Computed values

an additional iridium atom in an amorphous SiOCN matrix containing 11% hydrogen (ground-state site in each structural model, averaged over models) was studied in DFT (r2SCAN) (remark: not checked against measurements; the glass is a bond-switching model; inside a band), where its (+2/+1) CTL above the VBM equals -0.28 eV.

Within HISS, the Sc(Hf)-Cu(i) complex in baddeleyite-type HfO2 (μ_tot(q = +1) = 1 μB, μ_tot(q = 0) = 0 μB) (remark: this method missed its lab check) is found to have a (+1/0) CTL above the VBM of 3.40 eV and a (+1/0) CTL below the CBM of 3.17 eV.

an additional ruthenium atom in an amorphous SiBCN matrix containing 8% hydrogen (ground-state site in each structural model, averaged over models) was studied in PBEsol on r²SCAN geometries (remark: not checked against measurements; the glass is a bond-switching model; the guest binds to a flaw of the glass in some cells; charge or spin leaves the guest in some cells), where its (+1/0) CTL above the VBM equals 0.51 eV.

The point defect V(O) in tetragonal SnO (μ_tot(q = +1) = 1 μB, μ_tot(q = 0) = 0 μB) was studied in DD-r²SCAN (remark: one charge is never the lowest (negative U)), where its (+1/0) CTL above the VBM equals 0.35 eV and its (+1/0) CTL below the CBM equals 0.71 eV.

The point defect Rh(Zr) in ordered Hf0.5Zr0.5O2 [P21, #4] (atomically ordered alloy) was studied in DD-RSH-CAM (remark: not converged with the cell's size; less sure for a partly filled d or f shell; a charge may not be stable; the carriers may be the host's own), where its (+3/+2) CTL above the VBM equals 0.94 eV and its (+3/+2) CTL below the CBM equals 5.78 eV.

Ta on Hf's site beside a vacancy of S in free-standing monolayer 1T-HfS2 was studied in r²SCAN+rVV10+SOC (remark: such values missed their lab check), where its (+2/+1) CTL above the VBM equals 0.80 eV, its (+2/+1) CTL below the CBM equals 0.76 eV, its vacuum-referenced (+2/+1) charge transition level equals -5.84 eV, its (+1/0) CTL above the VBM equals 1.25 eV, its (+1/0) CTL below the CBM equals 0.31 eV and its vacuum-referenced (+1/0) charge transition level equals -5.39 eV.

Within DD-RSH-CAM, the point defect C(Al) in ordered In0.25Al0.75As [P-43m, #215] (atomically ordered alloy) (remark: a charge may not be stable; this method missed its lab check) is found to have a (-1/-2) CTL above the VBM of 2.17 eV and a (-1/-2) CTL below the CBM of 0.09 eV.

In on Ge's site next to S on Ge's site in diamond-cubic Ge [Fd-3m] (in its lowest form at each charge) was studied in DFT (r2SCAN), where its (+1/0) CTL above the VBM equals 0.23 eV, its ∂(ε(+1/0) − E_VBM)/∂P equals 19 meV/GPa and its pressure coefficient of the (+1/0) transition level relative to the conduction band, as depth below the CBM equals 28 meV/GPa.

Within DD-r²SCAN, the N(O)-Ta(Zr) complex in monoclinic ZrO2 (energetically preferred configuration in each charge state) (remark: the pair may not be bound; its two charges lie on unlike sites or axes; not checked against measurements) is found to have a (+3/0) CTL above the VBM of 1.92 eV, a ∂(ε(+3/0) − E_VBM)/∂P of -3 meV/GPa and a pressure coefficient of the (+3/0) transition level relative to the conduction band, as depth below the CBM of 5 meV/GPa.

Within r²SCAN+rVV10 with HSE06 band edges + a hydrogenic model with r²SCAN's band mass, S on As's site in Al2SbAs [P-4m2] (an ordered alloy) (remark: spin-orbit coupling matters here, and is left out; this method missed its lab check) is found to have a (+1/0) CTL above the VBM of 1.31 eV and a (+1/0) CTL below the CBM of 0.02 eV.

P on Ge's site in alpha-quartz GeO2 [P3121] (net spin 1 μB at charge 0 and 0 μB at charge -1) was studied in HISS (remark: one charge is never the lowest (negative U); this method missed its lab check), where its (0/-1) CTL above the VBM equals 5.08 eV and its (0/-1) CTL below the CBM equals 1.84 eV.

one additional Ni atom in a densified amorphous SiO2 network (ground-state site in each structural model, averaged over models) was studied in DFT (r2SCAN) (remark: not checked against measurements; the glass is a bond-switching model), where its (+2/+1) CTL above the VBM equals 1.97 eV, its (+1/0) CTL above the VBM equals 3.67 eV and its (0/-1) CTL above the VBM equals 4.78 eV.

Within DD-r²SCAN, the B(Mg)-Sc(Mg) complex in MgO (energetically preferred configuration in each charge state) (remark: not checked against measurements) is found to have a (+2/+1) CTL above the VBM of 6.38 eV, a ∂(ε(+2/+1) − E_VBM)/∂P of -13 meV/GPa and a pressure coefficient of the (+2/+1) transition level relative to the conduction band, as depth below the CBM of 78 meV/GPa.

The point defect As(Mg) in ordered Mg0.25Zn0.75Se [P-43m, #215] (atomically ordered alloy) was studied in G0W0 from r²SCAN + r²SCAN relaxation energies (remark: the host's gap may be too narrow; not converged with the cell's size; not checked against measurements), where its (+2/+1) CTL above the VBM equals 0.54 eV, its (+1/0) CTL above the VBM equals 2.22 eV and its (0/-1) CTL above the VBM equals 2.47 eV.

F on Sb's site in free-standing monolayer antimonene (buckled honeycomb) was studied in hybrid DFT (HSE06) (remark: the carrier is lower when delocalised; the same atoms are lower as another defect; such values missed their lab check), where its (+1/0) CTL above the VBM equals -0.33 eV, its (+1/0) CTL below the CBM equals 2.13 eV and its vacuum-referenced (+1/0) charge transition level equals -5.57 eV.

P on N's site beside a vacancy of N in free-standing monolayer h-BN was studied in r²SCAN+rVV10+SOC (remark: such values missed their lab check), where its (+1/0) CTL above the VBM equals 1.16 eV, its vacuum-referenced (+1/0) charge transition level equals -4.88 eV, its (0/-1) CTL above the VBM equals 3.48 eV and its vacuum-referenced (0/-1) charge transition level equals -2.56 eV.

an adatom of F on free-standing monolayer WS2 (2H) under 4% biaxial tension was studied in r²SCAN+rVV10 (remark: such values missed their lab check), where its (+1/0) CTL above the VBM equals 0.24 eV, its (+1/0) CTL below the CBM equals 0.77 eV, its vacuum-referenced (+1/0) charge transition level equals -5.45 eV, its (0/-1) CTL above the VBM equals 0.77 eV, its (0/-1) CTL below the CBM equals 0.25 eV and its vacuum-referenced (0/-1) charge transition level equals -4.92 eV.

The Be(Ga)-Li(i) complex in β-Ga2O3 [C2/m, #12] (energetically preferred configuration in each charge state) was studied in HSEsol (remark: not checked against measurements), where its (+1/0) CTL above the VBM equals 0.45 eV, its ∂(ε(+1/0) − E_VBM)/∂P equals -4 meV/GPa and its pressure coefficient of the (+1/0) transition level relative to the conduction band, as depth below the CBM equals 49 meV/GPa.

The La(Hf)-H(i) complex in zircon-type HfSiO4 (energetically preferred configuration in each charge state) was studied in HSEsol (remark: not checked against measurements), where its (+2/+1) CTL above the VBM equals 0.13 eV, its ∂(ε(+2/+1) − E_VBM)/∂P equals -7 meV/GPa and its pressure coefficient of the (+2/+1) transition level relative to the conduction band, as depth below the CBM equals 30 meV/GPa.

Within DD-r²SCAN, a vacancy of Ti in anatase TiO2 [I41/amd] (net spin 1 μB at charge -3 and 0 μB at charge -4) (remark: one charge is never the lowest (negative U)) is found to have a (-3/-4) CTL above the VBM of 1.35 eV and a (-3/-4) CTL below the CBM of 2.62 eV.

Co on Al's site in Al7BN8 [Cm] (an ordered alloy, on the 4b site with 4 N neighbours at a mean 1.90 Å) was studied in DD-RSH-CAM (remark: less sure for a partly filled d or f shell; this method missed its lab check), where its (+3/+2) CTL above the VBM equals 0.76 eV, its (+3/+2) CTL below the CBM equals 5.13 eV, its (+2/0) CTL above the VBM equals 1.57 eV, its (+2/0) CTL below the CBM equals 4.32 eV, its (0/-1) CTL above the VBM equals 2.32 eV and its (0/-1) CTL below the CBM equals 3.58 eV.

The B(Si)-V(Si) complex in β-SiC (energetically preferred configuration in each charge state) was studied in DFT (r2SCAN) (remark: the spin is unsure; the pair may not be bound; not checked against measurements), where its (-1/-2) CTL above the VBM equals 1.47 eV, its ∂(ε(-1/-2) − E_VBM)/∂P equals -1 meV/GPa and its pressure coefficient of the (-1/-2) transition level relative to the conduction band, as depth below the CBM equals -2 meV/GPa.

Within r²SCAN with HSE06 band edges, Cu on Ti's site in tetragonal BaTiO3 [P4mm] (remark: the perfect host is probably unstable at 0 K; less sure for a partly filled d or f shell; the host's gap is unsure; this method missed its lab check) is found to have a (-1/-2) CTL above the VBM of 1.07 eV.

MoS2 (2H, freestanding monolayer, 2% biaxial compression) with Ta in place of one Mo atom was studied in dielectric-dependent range-separated hybrid r²SCAN (remark: depends on the cell's size; a charge is only barely stable; such values missed their lab check), where its (+1/0) CTL above the VBM equals 0.09 eV, its (+1/0) CTL below the CBM equals 2.93 eV and its vacuum-referenced (+1/0) charge transition level equals -6.49 eV.

Within r²SCAN with HSE06 band edges, the point defect Au(Al) in Al3YN4 [Cm, #8] (alloy with ordered site occupancy, 2a crystallographic site with 4 adjacent nitrogen atoms, 1.96 Å away on average) (remark: spin-orbit coupling matters here, and is left out; less sure for a partly filled d or f shell; a charge may not be stable; an unsure finite-size correction; the carriers may be the host's own; the host's gap may be too narrow) is found to have a (+4/+3) CTL above the VBM of 0.26 eV and a (+4/+3) CTL below the CBM of 3.45 eV.

Within hybrid DFT (HSE06), Ru on Ga's site in CuAu-I ordered InGaAs2 [P-4m2] (net spin 0 μB at charge +1 and 1 μB at charge 0) is found to have a (+1/0) CTL above the VBM of 0.46 eV and a (+1/0) CTL below the CBM of 0.17 eV.

Within DFT (r2SCAN), the Mg(Al)-Ti(Al) complex in AlN (energetically preferred configuration in each charge state) (remark: its two charges lie on unlike sites or axes; not checked against measurements) is found to have a (0/-1) CTL above the VBM of 3.76 eV, a ∂(ε(0/-1) − E_VBM)/∂P of 13 meV/GPa and a pressure coefficient of the (0/-1) transition level relative to the conduction band, as depth below the CBM of 29 meV/GPa.

The Ga(In)-V(In) complex in cubic In2O3 (In sites with 6 O ligands, mean bond length 2.19 Å, and 6 O ligands, mean bond length 2.19 Å, net spin moment 0 μB when the charge is -1 and 1 μB when it is -2, metastable geometry at charge -1) was studied in DFT (r2SCAN) (remark: one charge is never the lowest (negative U); this method missed its lab check), where its (-1/-2) CTL above the VBM equals 1.18 eV and its (-1/-2) CTL below the CBM equals 0.48 eV.

The Fe(Ga)-N(i) complex in GaN (μ_tot(q = 0) = 4 μB, μ_tot(q = -1) = 3 μB) was studied in DD-r²SCAN, where its (0/-1) CTL above the VBM equals 2.92 eV and its (0/-1) CTL below the CBM equals 0.77 eV.

Within DFT (r2SCAN), Si on B's site next to a vacancy of B in cubic BAs [F-43m] (in its lowest form at each charge) (remark: not checked against measurements) is found to have a (-1/-2) CTL above the VBM of 0.96 eV, a ∂(ε(-1/-2) − E_VBM)/∂P of 1 meV/GPa and a pressure coefficient of the (-1/-2) transition level relative to the conduction band, as depth below the CBM of -8 meV/GPa.

Within DFT (r2SCAN), the Te(Si)-Te(Si) complex in Si (μ_tot(q = +2) = 0 μB, μ_tot(q = +1) = 1 μB) (remark: it has rearranged away from the named sites; depends on the cell's size; this method missed its lab check) is found to have a (+2/+1) CTL above the VBM of 0.48 eV and a (+2/+1) CTL below the CBM of 0.30 eV.

Within DFT (r2SCAN), Si on Zn's site next to interstitial H in wurtzite ZnO [P63mc] (net spin 1 μB at charge +2 and 0 μB at charge +1) (remark: one charge is never the lowest (negative U); the pair isn't bound at some charges; this method missed its lab check) is found to have a (+2/+1) CTL above the VBM of 0.30 eV and a (+2/+1) CTL below the CBM of 0.96 eV.